Calculated properties

Q: What does r2SCAN meta-GGA give for the (111) twin boundary of MnP-structure NiSi doped with H on an interstitial site (most stable interstitial site, one solute atom per 1.14 nm²) (remark: not checked against measurements)?
A: The segregation energy referenced to an interstitial site in bulk NiSi (negative values favor segregation) is -0.81 eV.